Computed values

Calculations on the reaction Hf-N + H2 → Hf-H + H-N of one molecule with one Hf-N bond in non-crystalline Hf₂Si₂O₅N₂ (at the bond with the lowest transition state found) with r2SCAN+rVV10 (remark: barely checked against measurements; a learned potential made the glass; probably about 0.2 eV too low, to judge by coupled cluster on molecules; the search is unsure in glasses with a metal; not counting bonds whose product is barely a minimum; the attacked bond doesn't fully break) yield an activation barrier (from the molecule's lowest state beside the bond) of 0.42 eV.
With optB88-vdW//rev-vdW-DF2, we obtain for the reaction Al(CH3)2Cl* → Al(CH3)Cl* + CH3* on Al-terminated θ-CuAl2(001) precovered with 3.8 (Cp) per nm² (1.83 nm² cell) (remark: the same calculation in rev-vdW-DF2 missed its lab check on clean surfaces' barriers; the barrier may be far too high, as the path may not begin at the reactant's lowest pose; the layer rearranges into a higher form than its reference, and a lower one may exist; the search may have missed a lower arrangement of the layer) an energy of the transition state relative to the gas-phase reactant of 0.56 eV.
Calculations on the reaction O-TaCl4* + H2O → O-TaCl3(OH)* + HCl (co-reactant's ligand exchange; following O-H* + TaCl5 → O-TaCl4* + HCl; the grafted Ta is bonded to two O of the surface) on hydroxylated monoclinic HfO2(-111), with 2.3 terminal OH and 2.3 bridging OH per nm² (1.31 nm² cell) with r2SCAN+rVV10 (remark: the reference surface relaxed to a lower form; the saddle covers only part of the step; the surface rearranged as it relaxed) yield a change in the cell's outward dipole (at the transition state, from the surface before the step) of -0.28 e Å.
With DD-PBE0 on HSE06 geometries, we obtain for the aluminum-hydrogen pair (Al_Zr–Hᵢ) in m-zirconium oxide (charge +1, spin 1/2, about C1 symmetry, nucleus: O with 1 Al at 1.98 Å and 3 Zr at 2.22 to 2.70 Å, 2.47 Å from the atom with the most spin) (remark: a lower, rearranged state exists) an isotropic ¹⁷O hyperfine coupling a of -20.4 MHz, an axial ¹⁷O hyperfine coupling b (A∥ = a + 2b) of -21.4 MHz and a net spin on the atom (in its Voronoi cell) of 0.130 electrons.
Calculations on the aqueous-phase oxidation of the Si-H bond of an edge SiH-H unit of a Si₁₀ cage cut from crystalline silicon and terminated with H, as on Si(100), by NH₃-containing H₂O₂ (3 further explicit waters, etchant at 1 mol/L, its parts already together, multistep oxidation) with r2SCAN-D4/SMD//B3LYP-D4 (remark: this method missed its lab check) yield a Gibbs energy of the reactant complex relative to the separated reactants (25 °C) of 31.2 kJ/mol, a Gibbs energy of the first transition state relative to the separated reactants (Si-O forms, 25 °C) of 60.5 kJ/mol, a Gibbs energy of the intermediate relative to the separated reactants (adduct, 25 °C) of 42.8 kJ/mol, a Gibbs energy of the second transition state relative to the separated reactants (H-O forms, Si-H breaks, O-O breaks and H transfer, 25 °C) of 59.7 kJ/mol and a Gibbs energy of the product complex relative to the separated reactants (25 °C) of -391.4 kJ/mol.
Calculations on an O atom (bonded to 3 In and 1 Ga; 3.30 Å from the defect) at an O vacancy (charge 0; the missing O was bonded to 2 In and 1 Zn; nearest metals In at 2.0 Å, Zn at 2.3 Å, In at 2.6 Å, Zn at 2.6 Å and In at 3.0 Å) in amorphous In-Ga-Zn oxide (In:Ga:Zn = 2:1:3) with HSE06 on r2SCAN geometries (remark: such values missed their lab check; a learned potential made the glass; it may ionize in a larger cell) yield a quadrupole coupling C_Q of ¹⁷O of -3.04 MHz.
Calculations on an O atom (bonded to 2 Ga and 1 Zn; 3.32 Å from the defect) at interstitial H (charge +1; as a hydroxyl; nearest metals Ga at 2.5 Å, Zn at 2.5 Å, Zn at 2.6 Å, In at 2.8 Å and Ga at 3.0 Å) in a-In–Ga–Zn–O with cation ratio In:Ga:Zn = 1:2:1 with HSE06 on r2SCAN geometries (remark: such values missed their lab check; a learned potential made the glass) yield a quadrupole coupling C_Q of ¹⁷O of 5.05 MHz.
Calculations on Mo on In's site next to interstitial H in bixbyite In2O3 (space group Ia-3) (on the In site with 6 O neighbours at a mean 2.19 Å, net spin 1 μB at charge +3 and 2 μB at charge +2) with HISS (remark: the pair isn't bound at some charges; this method missed its lab check) yield a transition level above valence band (+3/+2) of 2.25 eV and a transition level below conduction band (+3/+2) of 1.29 eV.